{"formula": "zinc blende AlN with Zn on 12.5% of the cation sites and Mo on 4.17% of the cation sites", "case": "stress-free, one quasi-random Al40Zn6Mo2N48 cell", "xc": "r2SCAN+rVV10", "effective coordination number of aluminum": 3.9, "average bond length l_av of Al [angstrom]": 1.889, "effective coordination number of zinc": 3.7, "average bond length l_av of Zn [angstrom]": 2.001, "effective coordination number of molybdenum": 3.9, "average bond length l_av of Mo [angstrom]": 1.864}
{"formula": "sphalerite-structure AlN:Lu (41.7 at.% of cations)", "case": "zero external stress, random alloy modelled by one Al₂₈Lu₂₀N₄₈ SQS", "xc": "r2SCAN+rVV10", "effective coordination number of aluminum": 4.0, "average bond length l_av of Al [angstrom]": 1.925, "effective coordination number of lutetium": 4.0, "average bond length l_av of Lu [angstrom]": 2.168, "effective coordination number of nitrogen": 3.6, "average bond length l_av of N [angstrom]": 1.987}
{"formula": "antipolar orthorhombic (Pbca) HfO2 with Al on 6.25% of the cation sites and compensating vacancies on 1.56% of the O sites, with the dopants filling adjacent cation planes in turn, normal to the polar phase's b axis", "case": "supercell of Hf₃₀Al₂O₆₃, σ_ij = 0 for all components", "xc": "r2SCAN+rVV10", "effective coordination number of aluminum": 5.2, "average bond length l_av of Al [angstrom]": 1.944, "effective coordination number of hafnium": 6.7, "average bond length l_av of Hf [angstrom]": 2.127, "effective coordination number of oxygen": 3.4, "average bond length l_av of O [angstrom]": 2.113}
{"formula": "Al-substituted anatase TiO₂ with 2 Al on the Ti sublattice and 1 vacancy on the O sublattice per 8 f.u.", "case": "one SQS supercell relaxed to zero stress, P1̄ symmetry", "xc": "r2SCAN+rVV10", "remark": "not checked against measurements; the anatase cell is partly reconstructed", "Al effective coordination number": 4.8, "maximum displacement d_max of Al from its ideal site [angstrom]": 0.30, "maximum displacement d_max of O from its ideal site [angstrom]": 1.28}
{"formula": "monoclinic (P21/c) Hf0.5Zr0.5O2 with Al on 6.25% of the cation sites and compensating vacancies on 1.56% of the O sites", "case": "clamped to the polar phase's (001) plane at 0% biaxial strain, in its own lowest orientation, one quasi-random Hf15Zr15Al2O63 cell", "xc": "r2SCAN+rVV10", "effective coordination number of aluminum": 5.2, "average bond length l_av of Al [angstrom]": 1.926, "effective coordination number of hafnium": 6.6, "average bond length l_av of Hf [angstrom]": 2.122, "effective coordination number of zirconium": 6.5, "average bond length l_av of Zr [angstrom]": 2.130}
{"formula": "zinc-blende Al₀.₆₇Sc₀.₃₃N co-doped with 8.33% Be on the cation sublattice and 8.33% O on the anion sublattice", "case": "zero external stress, random alloy modelled by one Al₂₈Sc₁₆Be₄N₄₄O₄ SQS", "xc": "r2SCAN+rVV10", "effective coordination number of aluminum": 4.0, "average bond length l_av of Al [angstrom]": 1.902, "effective coordination number of scandium": 4.0, "average bond length l_av of Sc [angstrom]": 2.067, "effective coordination number of beryllium": 3.0, "average bond length l_av of Be [angstrom]": 1.702}
{"formula": "Mg-doped wurtzite Al₀.₇₅Sc₀.₂₅N with 18.8% cation substitution and compensating N vacancies on 6.25% of N sites", "case": "zero external stress, random alloy modelled by one Al₂₇Sc₁₂Mg₉N₄₅ SQS", "xc": "r2SCAN+rVV10", "effective coordination number of aluminum": 3.9, "average bond length l_av of Al [angstrom]": 1.901, "effective coordination number of magnesium": 3.3, "average bond length l_av of Mg [angstrom]": 2.033, "effective coordination number of scandium": 4.0, "average bond length l_av of Sc [angstrom]": 2.098}
{"formula": "polar orthorhombic (Pca21) Hf0.5Zr0.5O2 with Al on 12.5% of the cation sites and compensating vacancies on 3.12% of the O sites", "case": "(111) film at 0% biaxial strain, one quasi-random Hf14Zr14Al4O62 cell", "xc": "r2SCAN+rVV10", "remark": "the polar phase is strongly distorted; a more distorted form of the stress-free polar phase is lower", "effective coordination number of aluminum": 5.0, "average bond length l_av of Al [angstrom]": 1.891, "effective coordination number of hafnium": 6.4, "average bond length l_av of Hf [angstrom]": 2.114, "effective coordination number of zirconium": 6.3, "average bond length l_av of Zr [angstrom]": 2.129}
{"formula": "Mg/Zr co-substituted wurtzite AlN with cation-site fractions of 16.7% Mg and 16.7% Zr", "case": "zero external stress, random alloy modelled by one Al₃₂Mg₈Zr₈N₄₈ SQS", "xc": "r2SCAN+rVV10", "effective coordination number of aluminum": 3.9, "average bond length l_av of Al [angstrom]": 1.903, "effective coordination number of magnesium": 3.9, "average bond length l_av of Mg [angstrom]": 2.063, "effective coordination number of zirconium": 4.0, "average bond length l_av of Zr [angstrom]": 2.063}
{"formula": "rock-salt phase of AlN containing 4.17 at.% Hf (cation basis) and 4.17 at.% C (anion basis)", "case": "zero external stress, random alloy modelled by one Al₄₆Hf₂C₂N₄₆ SQS", "xc": "r2SCAN+rVV10", "effective coordination number of aluminum": 6.0, "average bond length l_av of Al [angstrom]": 2.031, "effective coordination number of hafnium": 5.9, "average bond length l_av of Hf [angstrom]": 2.130, "effective coordination number of nitrogen": 5.9, "average bond length l_av of N [angstrom]": 2.034}
{"formula": "zinc blende AlN with Zn on 8.33% of the cation sites and Zr on 8.33% of the cation sites", "case": "stress-free, one quasi-random Al40Zn4Zr4N48 cell", "xc": "r2SCAN+rVV10", "effective coordination number of aluminum": 4.0, "average bond length l_av of Al [angstrom]": 1.896, "effective coordination number of zirconium": 4.0, "average bond length l_av of Zr [angstrom]": 2.049, "effective coordination number of zinc": 4.0, "average bond length l_av of Zn [angstrom]": 2.034}
{"formula": "t-phase ZrO₂ (space group P42/nmc) with 6.25 cation% Al and 6.25 cation% Ta", "case": "epitaxially strained to the (001) plane of the polar phase at -2% biaxial strain, in its own lowest-energy orientation, single Zr₂₈Al₂Ta₂O₆₄ SQS", "xc": "r2SCAN+rVV10", "remark": "the tetragonal cell is distorted, and is tetragonal only on average", "effective coordination number of aluminum": 4.0, "average bond length l_av of Al [angstrom]": 1.804, "effective coordination number of zirconium": 6.6, "average bond length l_av of Zr [angstrom]": 2.131, "effective coordination number of tantalum": 6.1, "average bond length l_av of Ta [angstrom]": 2.007}
{"formula": "lanthanum-doped AlN, hexagonal BN-like polymorph with planarity enforced, 25% cation-site doping", "case": "zero external stress, random alloy modelled by one Al₃₆La₁₂N₄₈ SQS", "xc": "r2SCAN+rVV10", "effective coordination number of aluminum": 3.9, "average bond length l_av of Al [angstrom]": 1.936, "effective coordination number of lanthanum": 4.1, "average bond length l_av of La [angstrom]": 2.368, "effective coordination number of nitrogen": 3.2, "average bond length l_av of N [angstrom]": 1.947}
{"formula": "indium-doped Al₀.₆₇Sc₀.₃₃N, rocksalt phase, doping level 16.7% of cation sites", "case": "zero external stress, random alloy modelled by one Al₂₄Sc₁₆In₈N₄₈ SQS", "xc": "r2SCAN+rVV10", "effective coordination number of aluminum": 5.7, "average bond length l_av of Al [angstrom]": 2.085, "effective coordination number of scandium": 5.8, "average bond length l_av of Sc [angstrom]": 2.192, "effective coordination number of indium": 5.9, "average bond length l_av of In [angstrom]": 2.241}
{"formula": "Ca/V co-substituted wurtzite AlN with cation-site fractions of 4.17% Ca and 2.08% V", "case": "zero external stress, random alloy modelled by one Al₄₅Ca₂VN₄₈ SQS", "xc": "r2SCAN+rVV10", "effective coordination number of aluminum": 4.0, "average bond length l_av of Al [angstrom]": 1.892, "effective coordination number of calcium": 4.0, "average bond length l_av of Ca [angstrom]": 2.219, "effective coordination number of vanadium": 4.0, "average bond length l_av of V [angstrom]": 1.825}
{"formula": "Zn/Ti co-substituted wurtzite AlN with cation-site fractions of 16.7% Zn and 16.7% Ti", "case": "(0001) film, in-plane biaxial strain 0%, a single quasi-random Al₃₂Zn₈Ti₈N₄₈ configuration", "xc": "r2SCAN+rVV10", "effective coordination number of aluminum": 3.9, "average bond length l_av of Al [angstrom]": 1.890, "effective coordination number of zinc": 3.9, "average bond length l_av of Zn [angstrom]": 2.023, "effective coordination number of titanium": 3.9, "average bond length l_av of Ti [angstrom]": 1.920}
{"formula": "planar-constrained hexagonal h-AlN with 12.5% of the cations replaced by B and 12.5% by Y", "case": "zero external stress, random alloy modelled by one Al₃₆B₆Y₆N₄₈ SQS", "xc": "r2SCAN+rVV10", "effective coordination number of aluminum": 4.3, "average bond length l_av of Al [angstrom]": 1.940, "effective coordination number of yttrium": 4.6, "average bond length l_av of Y [angstrom]": 2.222, "effective coordination number of boron": 2.7, "average bond length l_av of B [angstrom]": 1.487}
{"formula": "Mg/V co-substituted wurtzite AlN with cation-site fractions of 8.33% Mg and 4.17% V", "case": "zero external stress, random alloy modelled by one Al₄₂Mg₄V₂N₄₈ SQS", "xc": "r2SCAN+rVV10", "effective coordination number of aluminum": 4.0, "average bond length l_av of Al [angstrom]": 1.889, "effective coordination number of magnesium": 4.0, "average bond length l_av of Mg [angstrom]": 2.034, "effective coordination number of vanadium": 3.9, "average bond length l_av of V [angstrom]": 1.816}
{"formula": "Li/Hf co-substituted wurtzite AlN with cation-site fractions of 8.33% Li and 16.7% Hf", "case": "zero external stress, random alloy modelled by one Al₃₆Hf₈Li₄N₄₈ SQS", "xc": "r2SCAN+rVV10", "effective coordination number of aluminum": 3.9, "average bond length l_av of Al [angstrom]": 1.896, "effective coordination number of hafnium": 4.0, "average bond length l_av of Hf [angstrom]": 2.040, "effective coordination number of lithium": 3.8, "average bond length l_av of Li [angstrom]": 2.073}
{"formula": "indium-doped AlN, rocksalt phase, doping level 8.33% of cation sites", "case": "zero external stress, random alloy modelled by one Al₄₄In₄N₄₈ SQS", "xc": "r2SCAN+rVV10", "effective coordination number of aluminum": 5.9, "average bond length l_av of Al [angstrom]": 2.034, "effective coordination number of indium": 6.0, "average bond length l_av of In [angstrom]": 2.174, "effective coordination number of nitrogen": 5.9, "average bond length l_av of N [angstrom]": 2.042}
{"formula": "(Mg, Sn)-codoped AlN in the rocksalt structure (12.5% and 12.5% of cation sites, respectively)", "case": "zero external stress, random alloy modelled by one Al₃₆Mg₆Sn₆N₄₈ SQS", "xc": "r2SCAN+rVV10", "effective coordination number of aluminum": 5.8, "average bond length l_av of Al [angstrom]": 2.045, "effective coordination number of tin": 5.9, "average bond length l_av of Sn [angstrom]": 2.128, "effective coordination number of magnesium": 5.9, "average bond length l_av of Mg [angstrom]": 2.140}
{"formula": "wurtzite Al₀.₈₃Sc₀.₁₇N alloyed with Gd at 2.08% of the cation sites", "case": "zero external stress, random alloy modelled by one Al₃₉Sc₈GdN₄₈ SQS", "xc": "r2SCAN+rVV10", "effective coordination number of aluminum": 4.0, "average bond length l_av of Al [angstrom]": 1.902, "effective coordination number of gadolinium": 4.0, "average bond length l_av of Gd [angstrom]": 2.196, "effective coordination number of scandium": 4.0, "average bond length l_av of Sc [angstrom]": 2.063}
{"formula": "(Al, F)-codoped HfO₂ in the antipolar Pbca structure (12.5% cation and 6.25% anion substitution, respectively)", "case": "zero external stress, random alloy modelled by one Hf₂₈Al₄O₆₀F₄ SQS", "xc": "r2SCAN+rVV10", "effective coordination number of aluminum": 4.9, "average bond length l_av of Al [angstrom]": 1.901, "effective coordination number of hafnium": 6.8, "average bond length l_av of Hf [angstrom]": 2.127, "effective coordination number of oxygen": 3.3, "average bond length l_av of O [angstrom]": 2.091}
{"formula": "layered hexagonal (held flat) AlN with Ca on 8.33% of the cation sites and Si on 8.33% of the cation sites", "case": "stress-free, one quasi-random Al40Ca4Si4N48 cell", "xc": "r2SCAN+rVV10", "effective coordination number of aluminum": 4.5, "average bond length l_av of Al [angstrom]": 1.952, "effective coordination number of calcium": 4.9, "average bond length l_av of Ca [angstrom]": 2.199, "effective coordination number of silicon": 4.8, "average bond length l_av of Si [angstrom]": 1.866}